compound & symmetry & system & method & calculated E$_{gap}$ [eV] \\
\hline
triclinic TaN$_2$F$_4$ & P$\bar{1}$, #2 & ε_[001] = +3%, uniaxial & DFT-LDA & 0.00 \\